Computed values

Task: estimate the GGA-PBEsol result for ZrHfCTe (P-3m1, No. 164).
Answer: density of states within about 0.2 eV of the Fermi energy 0.222 states/eV per atom, Hill-averaged shear modulus G_H 104.4 GPa, Young's modulus (Voigt–Reuss–Hill average) 254.7 GPa, elastic stiffness c11 268.6 GPa, elastic stiffness c12 79.41 GPa and elastic stiffness c13 96.54 GPa

Experiment gives undoped Ag2CO3 (monoclinic, P21/m) a band gap of 2.5 eV.
Task: estimate the GGA-PBEsol result for Lu substituting for Ag in Ag2CO3 (P21/m) (8.33% Lu).
Answer: calculated largest gap near E_F 0.945 eV and calculated gap between the highest occupied and lowest unoccupied levels 0.945 eV